Computed values

RPBE at r2SCAN's lattice gives a silicon vacancy next to a fluorine-on-oxygen substitution (V_Si–F_O) in tetragonal HfSiO4 (I4_1/amd) (charge state -3, Cs symmetry) a length of the shortest F–Hf bond at the defect center of 2.036 Å.